Simulation summary

* an N dangling bond (backed by three Ga) near the interface of Si3N4 on GaN(1-100), 1.1 Å into the GaN from interface 2: HSE06 (remark: one site in one model; this method failed its lab check on Si and SiC) E(0/-1) − EV, with EV of GaN 1.56 eV
* gas-phase dissociation V(NtBu)Cl3 → VCl3 + NtBu: ωB97M-V//ωB97X-D3(BJ) (remark: not checked against measurements; the double hybrid and the other functionals disagree) energy required to break the bond at T = 0 K 3.45 eV
* aqueous cleavage of the Si-O bond of the silicon oxynitride cluster model Si(NH₂)₂(OH)-OSiH₃ by F⁻ with NH₄⁺, 3 additional explicit water molecules, 1 M preassociated etchant, associative pathway: PBE0-D3(BJ)/SMD//B3LYP-D4 (remark: this method missed its lab check) reactant-complex free energy at 25 °C, referenced to the free reactants 9.5 kJ/mol, Gibbs free energy of the first transition state (Si-O bond formation and H transfer) relative to the separated reactants at 25 °C 59.7 kJ/mol, Gibbs free energy of the first intermediate (adduct) relative to the separated reactants at 25 °C 0.6 kJ/mol, G(TS2) − G(separated reactants) for H transfer at 25 °C 25.5 kJ/mol, Gibbs energy ΔG of the 2nd intermediate (addition complex) relative to the infinitely separated reactants at 25 °C -7.7 kJ/mol, Gibbs energy ΔG of transition state 3 (silicon–fluorine bond formation) at 25 °C with respect to the reactants at infinite separation 29.8 kJ/mol
* hydroxylated m-HfO₂(-111) (2.3 terminal OH nm⁻², 2.3 bridging OH nm⁻²), reaction O-SiH2(NHtBu)* + H2O → O-SiH2(OH)* + tBuNH2 (co-reactant's ligand exchange; following O-H* + SiH2(NHtBu)2 → O-SiH2(NHtBu)* + tBuNH2; the grafted Si is bonded to two O of the surface), 1.31 nm² supercell: r²SCAN+rVV10 (remark: this method missed its lab check on barriers; a higher saddle may lie on the way; the barrier may be largely the molecule's release from another site) ΔE‡ (from the adsorbed state) 2.02 eV, apparent activation energy (TS relative to the separated reactants) 0.62 eV
* shorted capacitor of tetragonal (P42/nmc) HfO2 (100) between RuAl(110) electrodes, 8 cation planes thick, clamped to the polar phase's lattice, pseudocubic indices, fourfold axis in the plane along the polar phase's long axis, CsCl-type RuAl strained to fit the film, abrupt single-domain model: spin-polarized r²SCAN+rVV10 on geometries relaxed without spin (remark: the same calculation in HSE06 missed its lab check; the film's middle turned polar) conduction band offset from the electrode Fermi level, mean of both interfaces 1.52 eV, mean VBO of the two electrode interfaces (EF − EV) 3.45 eV
* amorphous multicomponent oxide with In, Ga and Zn cations in a mole ratio of 4:1:1, O atom (bonded to 2 In and 1 Zn; 2.95 Å from the defect) at an O vacancy with one H 4.0 Å away (charge -1; as H on metal; the missing O was bonded to 4 In; the metals nearest to the vacant site are In at 1.7 Å, In at 1.9 Å, In at 2.0 Å, Zn at 3.7 Å and Ga at 3.8 Å): r²SCAN (remark: such values missed their lab check; a learned potential made the glass; metals trap two of the electrons, and in HSE06 such forms are almost never as stable as charge +1) C_Q(¹⁷O) 3.88 MHz, asymmetry parameter of the nuclear quadrupole interaction 0.27
* 4H-silicon carbide (space group No. 186), Cl–As complex (Cl_{C}–As_{Si}), C(h) and Si(h) sites, M = 1 μB (q = +1) and 0 μB (q = 0): r²SCAN (remark: depends on the cell's size; such barriers missed their lab check, and real ones can be far lower) classical electron capture barrier at charge +1 from the configuration coordinate diagram 0.06 eV, Marcus electron-capture barrier, q = +1 0.01 eV, hole capture barrier from Marcus theory (initial charge state 0) 2.12 eV
* tungsten mononitride (space group No. 221), Cr at the W position: PBEsol on r²SCAN geometries (remark: not checked against measurements) defect formation energy of dissolved Cr, chemical potentials fixed by bulk Cr and bulk W 0.54 eV
* HfO₂:Y (Pca2₁, 12.5% cation-site substitution, 3.12% of O sites vacant for charge balance), (001) thin film under -2% biaxial strain, one quasirandom Hf₂₈Y₄O₆₂ supercell: LDA (remark: not checked against measurements) average low-frequency dielectric constant at constant strain 22.1, εzz^S (static, z along the film normal) 25.5, average high-frequency dielectric constant ε∞ 5.01, εaa(0) at fixed strain, a being the long axis 18.9, ε22(0), electronic plus ionic, at fixed strain 21.7, εcc(0) at fixed strain, c being the polar axis 25.5
* GaN(0001), with OH on three in four of the top Ga atoms and H2O on the rest, etch step *Ga + *OH + HF(g) + HF(g) → *Ga-F + HF(g) + H2O(g) (HF turning OH into H2O, with a second HF as the proton's relay), 1.05 nm² cell: HSE06-D3(BJ)//r²SCAN+rVV10 (remark: not checked against measurements; a higher saddle may lie on the way; the polar slab has an unscreened field; the saddle covers only a later part of the step; the saddle covers only part of the step; the saddle may be that of another motion; the surface is metastable, as it has a lower form) ETS − E_intermediate for the reverse step 0.45 eV
* amorphous indium gallium oxide with an atomic In:Ga ratio of 3:1, O atom (bonded to 3 In; 3.45 Å from the defect) at interstitial H (charge -1; as a hydroxyl; nearest metals Ga at 2.3 Å, Ga at 2.4 Å, In at 2.8 Å, In at 3.0 Å and In at 3.1 Å): r²SCAN (remark: not checked against measurements; a learned potential made the glass; it may ionize in a larger cell; metals trap two of the electrons, and in HSE06 such forms are almost never as stable as charge +1; without the cell's charged background, about 0.2 eV higher per unit of positive charge; with the core hole its sign may differ) initial-state contribution to the O 1s binding energy shift from the average over O atoms in the defect-free film -0.51 eV, initial-state ΔBE(O 1s) vs. the same atom without the defect -0.02 eV
* zirconia (space group No. 14), cleavage fracture on (010) planes, baddeleyite-type, setting with a < b < c and β = 99°: r²SCAN (remark: this method missed its lab check; may depend on the slab's thickness; the slab may have begun to change phase, so it may depend on the thickness; leaves out plastic flow and lattice trapping) minimum Griffith mode-I fracture toughness over crack-front directions 0.90 MPa m^0.5, mode I critical stress intensity factor from the Griffith criterion, maximized over crack-front directions 0.98 MPa m^0.5